DFT results

When cubic Ti$_5$MgO$_8$ (F-43m, #216) is calculated with r2SCAN, the computed direct gap E$_g$^dir is 0.16 eV.

When triclinic TeSe$_5$ (10-2) (P1, #1) is calculated with r2SCAN+rVV10, the specific surface energy is 0.2 J m-2.

When rhombohedral Al$_3$ZnNi$_5$Ge (R3m, #160) is calculated with r2SCAN, the mean atomic volume is 12 Å^3/atom.

When orthorhombic B$_5$CN$_4$ (Pmmm, #47) is calculated with a learned potential, on a structure that the potential relaxed and DFT didn't, the volume after relaxation with a machine-learning interatomic potential instead of DFT is 6.29 Å^3/atom, the MLIP formation energy (MLIP-relaxed structure, no DFT relaxation) is -0.887 eV/atom and the ML-potential decomposition energy (negative if stable, structure relaxed by the potential and not by DFT) is 196 meV atom⁻¹.